Computed values

RhAuCu4 (F-43m) by LAK => ΔHf 0.04 eV per atom
CuMgSe₄Zn₂ (I4̄2m) by MS0 (remark: doubtful: it includes the strain energy of another functional's geometry) => ΔHf -0.65 eV per atom